{"compound": "BaSrZnP2 (barium strontium zinc phosphide)", "space_group": "Cmc21", "system": "negative charge carriers (e⁻)", "method": "HSE06 with spin–orbit coupling", "absolute Seebeck coefficient S(T = 600 K) at doping level N = 1e+18 cm⁻³ [uV/K]": -493, "absolute Seebeck coefficient S(T = 600 K) at doping level N = 1e+19 cm⁻³ [uV/K]": -298, "absolute Seebeck coefficient S(T = 600 K) at doping level N = 1e+20 cm⁻³ [uV/K]": -129}
{"compound": "BaScS2F", "space_group": "P4/mmm", "system": "electrons", "method": "HSE06 with spin–orbit coupling", "absolute Seebeck coefficient S(T = 600 K) at doping level N = 1e+18 cm⁻³ [uV/K]": -513, "absolute Seebeck coefficient S(T = 600 K) at doping level N = 1e+19 cm⁻³ [uV/K]": -317, "absolute Seebeck coefficient S(T = 600 K) at doping level N = 1e+20 cm⁻³ [uV/K]": -142, "absolute Seebeck coefficient S(T = 600 K) at doping level N = 1e+21 cm⁻³ [uV/K]": -44}
{"compound": "SrIn2Se2S2", "space_group": "Cccm", "system": "p-type carriers", "method": "HSE06 with spin–orbit coupling", "absolute Seebeck coefficient S(T = 600 K) at doping level N = 1e+18 cm⁻³ [uV/K]": 678, "absolute Seebeck coefficient S(T = 600 K) at doping level N = 1e+19 cm⁻³ [uV/K]": 480, "absolute Seebeck coefficient S(T = 600 K) at doping level N = 1e+20 cm⁻³ [uV/K]": 286, "absolute Seebeck coefficient S(T = 600 K) at doping level N = 1e+21 cm⁻³ [uV/K]": 114}
{"compound": "uranium difluoride dioxide", "space_group": "R-3m", "system": "negative charge carriers (e⁻)", "method": "HSE06 with spin–orbit coupling", "remark": "The electrons are so heavy that they may hop rather than move in bands, which the calculation assumes", "absolute Seebeck coefficient S(T = 600 K) at doping level N = 1e+18 cm⁻³ [uV/K]": -891, "absolute Seebeck coefficient S(T = 600 K) at doping level N = 1e+19 cm⁻³ [uV/K]": -692, "absolute Seebeck coefficient S(T = 600 K) at doping level N = 1e+20 cm⁻³ [uV/K]": -494, "absolute Seebeck coefficient S(T = 600 K) at doping level N = 1e+21 cm⁻³ [uV/K]": -294}